Calculated properties

Within PBEsol, the (100) surface of CsCNS (space group Pnma, no. 62) (film thickness 4.0 Å) is found to have an avg. NN distance rNN of 1.757 angstrom, a vertical distance between the film's topmost and bottommost nuclei of 3.774 angstrom and a shortest nearest-neighbor distance of 1.191 angstrom.
A sheet of WReMoS3Se3 was studied in PBE (remark: doubtful), where its D(E) averaged from about 0.4 eV below to about 0.4 eV above EF equals 0.351 states/eV per atom.
Within MACE-MPA-0 (machine-learned potential), NiRh2Te4 (space group Cm) is found to have an incompressibility of 81 GPa.
ordered Zr₀.₅Ti₀.₅O₂ (space group Pc, no. 7) was studied in PET-OMat-S (machine-learned potential), where its volume equals 11.2 Å³/atom.